Compound; Symmetry; System; Method; Ionization potential [eV]
RbLiHgF6; P312; (11-20) surface, 8.1 Å film; HSE06; 8.81
ZrSnS₄; -; sheet; r²SCAN; 6.94